| Crystal | Space group | Method | First-step gravimetric O2 capacity [%] |
|---|---|---|---|
| cupric selenide | P21/c, no. 14 | r2SCAN+rVV10 | 5.6 |
| molybdenum tetrasulfide | Pm, no. 6 | r2SCAN+rVV10 | 28.5 |
| Li2MgAs2 | P31m | r2SCAN+rVV10 | 8.5 |